{"formula": "orthorhombic Ru2MoNb3", "sg": "Cmmm, orthorhombic", "xc": "DFT (r2SCAN)", "mean Bader basin volume (Nb) [Å³]": 13.7, "mean Bader basin volume (Mo) [Å³]": 17.2, "mean Bader basin volume (Ru) [Å³]": 18.9}